- CuRuO₄ (Cmmm, orthorhombic): r²SCAN+rVV10 volumetric mass density 6.35 g cm⁻³, energy relative to competing phases 20 meV per atom, atomization energy per atom 4.61 eV per atom, density of states at the Fermi level 0.11 per eV per atom